- α-germanium selenide, phosphorus on the germanium site: HSE06 hybrid DFT distance between P and its nearest neighbor Se in the +1 charge state 2.28 angstrom, displacement of P from the lattice site in charge state +1 0.41 angstrom, distance between P and its nearest neighbor Se in the -1 charge state 2.28 angstrom, displacement of P from the lattice site in charge state -1 0.78 angstrom
- monoclinic As2Se3 in P21/c, P on Se's site, on the 4e site with 2 As neighbours at a mean 2.41 Å: DD-RSH-CAM distance between P and its nearest neighbor Se in the +1 charge state 2.27 angstrom, displacement of P from the lattice site in charge state +1 0.36 angstrom, distance between P and its nearest neighbor As in the -1 charge state 2.29 angstrom, displacement of P from the lattice site in charge state -1 0.40 angstrom